crystal  space group  method  volume per atom [Å³/atom]
AlAsSZn  Pmn21  r2SCANh  21.2
orthorhombic Gd2O5Ti  -  r2SCAN+U  13.9